First-principles data

Compound, Space group, Functional, "Wigner coherence term as a fraction of the total lattice thermal conductivity at 300 K (r2SCAN, Boltzmann transport) [%]", "Ratio of κ_L in the most conductive direction to that in the least conductive at 300 K (Boltzmann transport, r²SCAN)", 300 K lattice thermal conductivity (LTC) in the lowest-κ direction from r2SCAN Boltzmann transport calculations [W/mK], "Mean relative phonon linewidth at 300 K (BTE, r2SCAN) [%]", "κ_l,avg at T = 300 K (r²SCAN) [W/mK]"
ordered CuGa0.5Al0.5Se2, I-4, Boltzmann equation in r2SCAN, 1.45, 1.00, 6.80, 1.73, 6.81